ωB97X-D3(BJ) gives the gas-phase ligand exchange SiH3N(CH3)2 + SiH(CH3)3 → SiH4 + Si(CH3)3(N(CH3)2) a ΔS‡ (298 K, 1 bar, singlet path, vs. separated reactants) of -198.5 J/(mol K) and a vibrational zero-point component of Δ‡H on the singlet PES referenced to the separated reactants of 8.7 kJ mol⁻¹. HSE06 predicts that a defect pair of C on the S site and Mo on the W site in 2H-tungsten disulfide (2H polytype, at the measured lattice, charge 0, Cs symmetry, local vibrational mode: the highest of 5) has an ω<sub>harm</sub> of 674 1/cm. r2SCAN gives a defect pair of Au on a lattice site and In on a lattice site in diamond cubic silicon (energetically preferred configuration in each charge state) a lowest of the three principal elastic dipole components, charge +1, Fermi level pinned to the VBM (positive = lattice dilation) of 3.4 eV, a middle eigenvalue of the elastic dipole tensor, charge state +1, E<sub>F</sub> at the valence band maximum (positive for lattice expansion) of 7.2 eV and a highest elastic dipole principal value for the defect with charge +1, Fermi level at the top of the valence band (expansion positive) of 14.9 eV. a mean-field microkinetic model on rev-vdW-DF2 (worse than guessing on published processes) predicts that thermal ALD of Ni on Ni(111) from Ni(tmeda)Cl2, then H2O2 (doses: 10 Pa for 2 s then 100 Pa for 10 s, with 5 s purges, tmeda: tetramethylethylenediamine) (remark: this model missed its lab check; may miss an oxide, with no Hubbard U; the model has no sink for the precursor's carbon, so any that stays limits growth; no growth of Ni; that may be false, as this functional puts deposition too far uphill) has a net GPC (Ni, 100 °C) of 0.00 atoms/nm². r2SCAN on HSE06 geometries gives Os on a lattice site in cubic diamond (carbon) (charge -1, spin 1/2, about C3v symmetry, nucleus: C with 4 C at 1.52 to 1.55 Å, 4.03 Å from the atom with the most spin, mean of 3 alike) (remark: in a test radical the isotropic part was over 25% off the all-electron value) a ¹³C isotropic hyperfine parameter a<sub>iso</sub> of 23.5 MHz and a dipolar ¹³C hyperfine coupling constant T (A∥ = a<sub>iso</sub> + 2T) of 1.32 MHz. rev-vdW-DF2 gives the band of the O-H stretch of hydrogen-bonded OH bonded to Si (the higher in wavenumber of 2 such; one mode per cell) at the reacting site before the step O-H* + SiMe3(OEt) → O-SiMe2(OEt)* + CH4 on amorphous SiO<sub>2</sub> surface with 4.1 OH groups per nm² (A<sub>cell</sub> = 1.5 nm²) (remark: such values missed their lab check in r2SCAN+rVV10; one small patch, and a learned potential made the glass) a harmonic vibrational wavenumber ν̃ of 3445 1/cm. PBEsol predicts that an individual Hf adatom at the Ti(0001) B-step with triangular microfacets (remark: the same calculation in r2SCAN+rVV10 missed its lab check on metal adatoms; the adatom is metastable, as it's lower once it enters or rearranges the surface) has an adatom adsorption energy at the lower step edge, referenced to the isolated atom (negative if bound) of -6.947 eV. HSE06-D3(BJ)//r2SCAN+rVV10 predicts that the ligand transfer Cl* + Hdmae → dmae* + HCl (dmae = 2-dimethylaminoethoxide), which hands dmae to a top Ni atom (originally bonded to 5 Cl) on (10-14) surface of NiCl<sub>2</sub> (A = 1.44 nm² per surface cell) (remark: not checked against measurements; the product has a lower form) has an energy of reaction between the separated reactants and the separated products of -0.20 eV and a desorption energy of the volatile product of 0.35 eV.